First-principles data

With r2SCAN+rVV10//rev-vdW-DF2, we obtain for atomic H adsorbed on Ru(0001) precovered with 1.3 PhEt per nm² (1.59 nm² cell, PhEt: ethylbenzene) (remark: the same calculation in rev-vdW-DF2 missed its lab check on clean surfaces) an E_f [reference species: H2(g)] of -0.69 eV.

With RPBE//rev-vdW-DF2, we obtain for Nb(CH3O)2 adsorbed on the Si-terminated NbSi2(10-12) surface (remark: the same calculation in rev-vdW-DF2 missed its lab check) a formation energy w.r.t. Nb(s) + CH4(g) + H2O(g) + H2(g) of 0.48 eV.

With PBE0-D3(BJ)//ωB97X-D3(BJ), we obtain for gaseous IBr (name: iodine monobromide) (remark: not checked against measurements) an ionisation energy (vertical) of 9.61 eV, a first adiabatic ionization energy of 9.59 eV and an electron affinity E(optimized neutral) − E(optimized anion) of 2.62 eV.

With HSE06 on r2SCAN geometries, we obtain for an O atom (bonded to 2 In and 2 Ga at 1.95 to 2.24 Å) in a-InGaO (In:Ga = 1:5) (defect-free, melt-quenched sample 2) (remark: such values missed their lab check; a learned potential made the glass) a C_Q(¹⁷O) of 3.08 MHz.